PBEsol gives Ni₄GeSi₃ (P4mm, no. 99) a mean density of states in a window of roughly ±0.2 eV centred on EF of 0.300 states/eV per atom, an elastic constant C11 of 316.0 GPa, an elastic constant C12 of 69.56 GPa, an elastic constant C13 of 128.6 GPa, an elastic constant C33 of 388.8 GPa and an elastic constant C44 of 114.4 GPa.
r2SCAN predicts that V₅Mn₄Cu (P4/mmm, no. 123) (at 9 GPa) has a mean density of states in a window of roughly ±0.2 eV centred on EF of 0.497 states/eV per atom.